{"formula": "Zn₉BeIr₁₀", "sg": "#8", "xc": "r2SCAN", "magnetic moment [μB per atom]": 0.00}